Calculated properties

- wurtzite AlN (space group P63mc), Hf on Al's site next to Sc on Al's site, charge -1, spin 1, about Cs symmetry, nucleus: Sc with 4 N at 2.09 to 2.15 Å, part of the defect, 2.79 Å from the atom with the most spin: HSE06 hybrid DFT (remark: transition-metal guests' couplings missed their lab check; the orbital term is left out, and may be large) isotropic ⁴⁵Sc hyperfine coupling a 9.22 MHz, axial ⁴⁵Sc hyperfine coupling b (A∥ = a + 2b) 8.42 MHz
- one Cr atom adsorbed on O-covered TiN(111) (1 ML O at the positions of the next N plane): transition-state theory on r2SCAN+rVV10 (remark: this method missed its lab check on barriers; an idealized termination) rate per path of hopping in the easiest direction (25 °C) 2.6e+09 s⁻¹, rate per path of hopping in the easiest direction (100 °C) 1e+10 s⁻¹, rate per path of hopping in the easiest direction (250 °C) 4.7e+10 s⁻¹
- first transition state in the aqueous cleavage of the Si-F bond of Si(OH)3-F by OH⁻, 4 further explicit waters, etchant at 1 mol/L, associative path; at this point: Si-O forms and 2 H transfers: ωB97M-V/SMD//B3LYP-D4 Si-F Wiberg bond order (bond to the leaving group) 0.52, intrinsic atomic orbital charge on the central Si 1.92 e, intrinsic atomic orbital charge on the leaving F -0.65 e, Si-O Wiberg bond order (forming bond) 0.30
- pristine Mo(110), band of the in-plane vibration of H bonded to three Mo (mixed with the up-and-down vibration of H bonded to three Mo; the lower in wavenumber of 2 such; one mode per cell) at the reacting site before the step NMe2* + H* → HNMe2 (earlier: HNMe2 dissociates at a bond to H), lateral cell size 1.1 nm²: GGA-PBEsol (remark: not checked against measurements) infrared intensity (per cell, field normal to the surface) 0.2 km/mol